When cubic tantalum carbide Ta2C [Fd-3m] is calculated with PET-OMAD-S (machine-learned potential), the formation energy is -0.55 eV/atom. In experiments on Ta2C (hexagonal), the formation enthalpy is -202.9 kJ/mol, or -0.701 eV/atom (298 K).
When tetragonal hafnium zirconium titanium sulfide Hf2ZrTiS8 [I-42m] is calculated with HSEsol, the calculated E_gap is 1.46 eV.
We ran DFT-PBE on Sc2Fe5C4 [Pbam] and found that its lattice parameter a is 8.352 Å, its lattice parameter b is 8.780 Å and its c is 2.867 Å.
When orthorhombic aluminum antimonide AlSb [Pmmn] is calculated with DFT (LDA), the calculated E_gap is 0.00 eV. In the lab, AlSb (zincblende, F-43m) shows a band gap of 1.58 eV (300 K).
We ran GFN1-xTB (tight binding) on orthorhombic In5P2As2Sb [Imm2] (remark: without LO-TO splitting) and found that its highest Γ-point phonon frequency is 332 cm-1.
When cubic TaMoCo4 intermetallic [F-43m] is calculated with MACE-MPA-0 (machine-learned potential), the formation energy is -0.09 eV/atom.
We ran DFT (LDA) on an atomically thin sheet of SbVSe4 (uniaxially strained in-plane by -0.8%, normal to a shortest lattice vector) and found that its total magnetic moment per atom is 0.00 Bohr magnetons per atom.
When an atomically thin sheet of molybdenum rhenium sulfide MoReS4 is calculated with WC, the electronic density of states near the Fermi level (within about 0.2 eV) is 0.494 states/eV per atom.
We ran WC on monoclinic Pd3AgCu2Sn2 intermetallic [Pm] and found that its calculated E_gap is 0.00 eV.
When trigonal ordered Ge0.25Si0.75C [P3m1] (lattice fixed to that of SnSi3C4) is calculated with DFT-PBE, the elastic stiffness constant C33 is 387.9 GPa and the elastic stiffness constant C44 is 136.3 GPa.
We ran SevenNet-l3i5 (machine-learned potential) on Mg2Ti3O8 [P63mc] (+0.75% uniaxial strain along [0001]) and found that its average volume per atom is 11.3 Å^3/atom.
We ran DFT-PBEsol on trigonal ordered CdS0.5Se0.5 [P3m1] ((11-20) in-plane biaxial strain of -1.5%) and found that its energy relative to the unstrained structure is 2.986 meV atom⁻¹ and its mean in-plane normal stress in the tension-positive convention is -1.062 GPa.